metallic silver in No. 225, migration of a substitutional Mn impurity atom into a neighboring V_Ag, 2.9 Å jump with fractional vector 0, 0.5, 0.5 by RPBE + a wind-force scattering model (remark: the same calculation in r2SCAN missed its lab check) -> electromigration wind-force coefficient K, Z*$_{wind}$ × ρ, with j parallel to the jump vector (negative = force in the direction of electron flow) -95 μΩ-cm
CoSi2 in Fm-3m, jump of one host Si atom into a neighboring Si vacancy, 2.66 Å jump with fractional vector 0, 0, 0.5 by LAK + a wind-force scattering model (remark: the same calculation in r2SCAN missed its lab check; may depend on the cell's size; its sign is often wrong in transition metals) -> electromigration wind-force coefficient K, Z*$_{wind}$ × ρ, with j parallel to the jump vector (negative = force in the direction of electron flow) 333 μΩ-cm